Calculated properties

## Rb₄KF₅(100) slab [I4/m], 8.8-Å-thick slab
rev-vdW-DF2 results
electron affinity: 1.27 eV

## Li₂CaAg₂P₂(101̄1) slab [R3̄m], 10.9-Å-thick slab
LDA results
electron affinity: 3.61 eV

## InPbClI₂ [Cmcm], sheet, 1-layer-thick film
r²SCAN+rVV10 results
electron affinity: 3.33 eV

## dibarium silicide (Ba₂Si) [Pnma], (010) surface, 10.5-Å-thick slab
HSE results
electron affinity: 1.83 eV

## BaTlAs(112̄0) slab [P3m1], 9.2-Å-thick slab
r²SCAN results
electron affinity: 2.59 eV

## AuRhO2 [P63/mmc], (10-10) surface, 5.3 Å film
GGA-PBEsol results
electron affinity: 5.10 eV

## MgZnS₂(001) slab [Pnma], 13.7-Å-thick slab
HSE results
electron affinity: 3.06 eV

## NaAcPo₂(112̄0) slab [R3̄m], 7.2-Å-thick slab
GGA-PBEsol results
electron affinity: 3.22 eV

## hafnium(IV) nitride (Hf₃N₄) [R3̄m], (101̄1) surface, 14.6-Å-thick slab
r²SCAN results
electron affinity: 4.12 eV

## KGaSe₂(001) slab [C2/c], 16.1-Å-thick slab
r²SCAN+rVV10 results
electron affinity: 2.66 eV

## In₃GaSe₃S [Pm], sheet, 1-layer-thick film
LDA results
remark: doubtful
electron affinity: 4.53 eV

## Hf₃SSe₂Te₃ [R3], sheet, 1-layer-thick film
HSE06+D3(BJ) results
electron affinity: 4.55 eV

## ZnPS3 [R-3], sheet, 4 layers
r²SCAN+D3(BJ) results
electron affinity: 3.73 eV

## Ag₂SiSeTe₂(010) slab [Cmc2₁], 3.7-Å-thick slab
LDA results
electron affinity: 3.96 eV

## MgCdSTe(112̄0) slab [R3m], 6.5-Å-thick slab
r²SCAN+D3(BJ)-ATM results
electron affinity: 3.44 eV

## BaMg₂As₂(100) slab [I4/mmm], 4.3-Å-thick slab
HISS+SOC results
electron affinity: 2.30 eV

## Ca₅S₄Se(010) slab [C2/m], 8.0-Å-thick slab
TASK results
electron affinity: 1.01 eV

## Ga4Se3S [Cm], sheet, 2 layers
HSE06@PBE results
remark: doubtful
electron affinity: 3.62 eV

## Rb₂AgCoCl₆(101̄0) slab [P3̄m1], 17.8-Å-thick slab
GGA-PBEsol results
electron affinity: 4.00 eV

## NaCuC₂(110) slab [P4/mmm], 15.8-Å-thick slab
r²SCAN+rVV10 results
electron affinity: 3.96 eV

## FrNa₂AsS₄(100) slab [I4̄2m], 3.6-Å-thick slab
SCAN+rVV10 results
electron affinity: 3.08 eV

## MgCd₄O₅(100) slab [I4̄], 15.7-Å-thick slab
GGA-PBEsol results
electron affinity: 5.62 eV

## MgHg₄SeTe₄(010) slab [Imm2], 6.8-Å-thick slab
r²SCAN results
electron affinity: 4.25 eV

## CsRbTlBi, (010) film, about 9 Å thick (on the ordered crystal's own axes), with Na for the outermost Rb
HISS+SOC results
electron affinity: 1.97 eV